When a V_O filled by one H in amorphous Ga-Sn-O, Ga:Sn = 1:1 (mean value over the sites) is calculated with HSE06 (relaxed in HSE06) + transition-state theory with r2SCAN prefactors (remark: a learned potential made the glass; not checked against measurements), the lg(k/s⁻¹) at 100 °C of the lowest-barrier reaction turning metal-bound H into hydroxyl, q = +1 is -0.9, the lg(k/s⁻¹) at 250 °C of the lowest-barrier reaction turning metal-bound H into hydroxyl, q = +1 is 2.9 and the lg(k/s⁻¹) at 400 °C of the lowest-barrier reaction turning metal-bound H into hydroxyl, q = +1 is 5.2.